Computed values

Q: What does r2SCAN meta-GGA give for TlBa2SbO6 (space group Fm-3m)?
A: The bulk elastic modulus is 134 GPa.

Q: What does r2SCAN meta-GGA give for tetragonal Mn₂Fe₅Al (space group #123)?
A: The mean energy for a set of vacant lattice sites is 2.01 eV.

Task: estimate the BEEF-vdW, on RPBE's structures result for the (001) face of orthorhombic MnFe₂Sn₃ (space group #65).
Answer: COOH adsorption energy (BEEF-vdW) -0.96 eV, COOH adsorption energy minus HCOO adsorption energy using the BEEF-vdW functional 0.71 eV and HCOO adsorption energy (BEEF-vdW) -1.67 eV

Q: What does r2SCAN meta-GGA give for cubic Au₂ZrGa (space group #225)?
A: The heat of formation is -0.47 eV per atom.

Q: What does r²SCANh give for trigonal LiGeSbTe₃ (space group #156)?
A: The net magnetic moment μ is 0.00 μB/atom.

Q: What does r2SCAN meta-GGA give for Co4B3 (space group C2/c)?
A: The maximum atomic magnetic moment μ_max is 1.26 Bohr magnetons, the volume magnetization μ0M is 0.00 T, the absolute value of the spin polarization at EF is 0.00 % and the lowest energy among non-FM spin configurations, referenced to FM is -13 meV per magnetic atom.

Q: What does r2SCAN meta-GGA give for the (0001) face of rhombohedral Pr₂Rh₃Ge (space group #166)?
A: The E_vac − EF is 2.67 eV.

Task: estimate the learned potential, on a structure that it relaxed and DFT didn't result for the (101̄10) face of rhombohedral Ti₄WC₄N (space group #166) (slab: large).
Answer: ΔE_H* (MLFF energy and relaxation, not DFT-relaxed) -0.10 eV